Simulation summary

| Crystal | System | Functional | Remark | Result |
|---|---|---|---|---|
| low-density non-crystalline SiO2 | reaction Si-O + NH3 → Si-NH2 + H-O of one molecule with one Si-O bond, with the unreacted molecule near a typical 1.63 Å bond between the Si to be attacked (4 O neighbors) and the leaving O (2 Si neighbors, bond angle 127°) | r2SCAN+rVV10 | the glass is a bond-switching model; other bonds change too | distance from the attacked Si to the leaving O 1.64 Å; distance from the attacked Si to the molecule's N 3.64 Å; distance from the molecule's N to the transferred H 1.02 Å; distance from the leaving O to the transferred H 2.35 Å |
| amorphous CaMgSi2O6 | reaction Si-O + NH3 → Si-NH2 + H-O of one molecule with one Si-O bond, at one 1.62 Å bond picked for a low transition state, with the attacked Si bonded to 4 O, and the leaving O to 1 Si, 2 Mg and 1 Ca at angles of 77°, 96° and 147° to the bond, in the product | r2SCAN+rVV10 | a learned potential made the glass; other bonds change too; the attacked bond doesn't fully break | distance from the attacked Si to the leaving O 1.83 Å; distance from the attacked Si to the molecule's N 1.92 Å; distance from the molecule's N to the transferred H 2.26 Å; distance from the leaving O to the transferred H 0.99 Å |
| amorphous SiO2 (OH/Si = 1/6, modeled as Si36O75H6) | reaction Si-O + HBr → Si-Br + H-O of one molecule with one Si-O bond, product of attack on Si with 4 O ligands, at one bond of length 1.64 Å selected for a low TS, leaving O attached to 2 Si at 125° relative to the bond | r2SCAN+rVV10 | the glass is a bond-switching model | distance from the attacked Si to the leaving O 3.00 Å; distance from the attacked Si to the molecule's Br 2.20 Å; distance from the molecule's Br to the transferred H 2.66 Å; distance from the leaving O to the transferred H 0.97 Å |
| a-SiOCN containing 11 at.% H (Si40O40N18C10H14 cell) | reaction Si-O + HBr → Si-Br + H-O of one molecule with one Si-O bond, product, one typical site with d(Si–O) = 1.64 Å and ∠Si–O–Si = 120° before reaction, attacked Si bound to 2 O + 2 C, leaving O to 2 Si | r2SCAN+rVV10 | the glass is a bond-switching model | distance from the attacked Si to the leaving O 4.09 Å; distance from the attacked Si to the molecule's Br 2.28 Å; distance from the molecule's Br to the transferred H 3.83 Å; distance from the leaving O to the transferred H 0.97 Å |